Calculated properties

[RPBE] bismuth zirconium tungsten oxide Bi2ZrWO8 (C2, No. 5), neutral W-on-Bi antisite (WBi) (site 2 of 2), 24-atom cell, μ_i = μ_i(pure element) (remark: doubtful: it includes the strain energy of another functional's geometry): defect formation energy = 1.5 eV
[DFT-PBE] molybdenum chromium boride MoCrB8 (C2/m, No. 12), neutral vacancy on the B sublattice (VB) (site 2 of 4), 30-atom supercell: average outward displacement of the defect's nearest neighbors = 0.051 Å, greatest distance moved by any host atom = 0.229 Å